According to r2SCAN meta-GGA, tetragonal TiPd3 [I4/mmm] has a magnetization M of 0.00 μB per atom.

According to HSE06 hybrid DFT, LaZnAsO [R-3m] has a magnetization M of 0.00 μB per atom.

At the r2SCAN meta-GGA level, triclinic Be4Ga5Al3O16 [P-1] shows a magnetization M of 0.00 μB per atom.

According to r2SCAN meta-GGA, tetragonal Ir2HgAs2 [I4/mmm] has a magnetization M of 0.00 μB per atom.

At the HSE06+D3 level, orthorhombic RbAu [Cmcm] shows a magnetization M of 0.00 μB per atom.

According to r²SCAN+rVV10, La2Th [P6/mmm] has a magnetization M of 0.00 μB per atom.

According to HSE06 hybrid DFT, cubic IrF3 [Pm-3m] has a magnetization M of 0.00 μB per atom.

At the HSE06+D3 level, YBiO4 [P4212] shows a magnetization M of 0.00 μB per atom.

At the r2SCAN meta-GGA level, monoclinic AgAl2O4 [P2_1/m] shows a magnetization M of 0.00 μB per atom.

At the r2SCAN meta-GGA level, monoclinic SnGeSi8 [Cm] shows a magnetization M of 0.00 μB per atom.

According to r2SCAN meta-GGA, monoclinic Be15Al4O21 [Cm] has a magnetization M of 0.00 μB per atom.

According to HSE06 hybrid DFT, tetragonal AgCuZnSiTe4 [I-4] has a magnetization M of 0.00 μB per atom.

According to r2SCAN meta-GGA, monoclinic Sc3Hf4N8 [C2/m] has a magnetization M of 0.00 μB per atom.

According to r2SCAN meta-GGA, trigonal HfTaNbC3 [P3m1] has a magnetization M of 0.00 μB per atom.

At the r2SCAN meta-GGA level, monoclinic LaAcCu4 [C2/m] shows a magnetization M of 0.00 μB per atom.

According to r²SCAN+rVV10, Tl3NbS4 [Pnma] has a magnetization M of 0.00 μB per atom.

According to r²SCAN+rVV10, trigonal Sr4Zn2Sb2S3 [P-3m1] has a magnetization M of 0.00 μB per atom.

According to r2SCAN meta-GGA, trigonal NaY2OF5 [P3m1] has a magnetization M of 0.00 μB per atom.

According to r2SCAN meta-GGA, orthorhombic HfSnO4 [Pmmm] has a magnetization M of 0.00 μB per atom.

According to r²SCANh, monoclinic TiGe23N32 [C2/m] has a magnetization M of 0.00 μB per atom.

At the r2SCAN meta-GGA level, LiSr4SiS4 [Pban] shows a magnetization M of 0.00 μB per atom.

According to r²SCAN+U, orthorhombic Eu3FeO6 [Cmc2_1] has a magnetization M of 1.30 μB per atom.

According to HSE06 hybrid DFT, cubic InGaAs2 [F-43m] has a magnetization M of 0.00 μB per atom.

According to r²SCAN+D4, Pt5Te7 [P3m1] has a magnetization M of 0.00 μB per atom.